First-principles data

According to DFT (r2SCAN), a neutral Al-on-Ir antisite (8-fold site) in TaIr5Al4 (P4/mmm) (40-atom cell) has a density of states N(E) averaged over approximately EF ± 0.4 eV of 0.224 states/eV per atom. According to BLYP, Al2Ti8C3N3 (P-3m1) has a density of states N(E) averaged over approximately EF ± 0.4 eV of 0.336 states/eV per atom. According to MS0, a neutral Te vacancy in InGa2Te4 (I-4) (35-atom cell) has a density of states N(E) averaged over approximately EF ± 0.4 eV of 0.220 states/eV per atom. According to vdW-DF3-opt1, TaMo3Se6Te2 (Cm) has a density of states N(E) averaged over approximately EF ± 0.4 eV of 0.386 states/eV per atom. According to TM, neutral Ru on the Ti site (site 1 of 4) in Ni3RuTi4Si4 (Pm) (24-atom cell) has a density of states N(E) averaged over approximately EF ± 0.4 eV of 0.665 states/eV per atom. At the MVS level, Nb8CN4 (P4/mmm) shows a density of states N(E) averaged over approximately EF ± 0.4 eV of 0.548 states/eV per atom. At the AM05 level, an Ag-for-Pd substitution in A15 PdV3 (1 in 8) shows a density of states N(E) averaged over approximately EF ± 0.4 eV of 1.364 states/eV per atom. At the DFT (LDA) level, Mn4WTi (F-43m) shows a density of states N(E) averaged over approximately EF ± 0.4 eV of 1.463 states/eV per atom.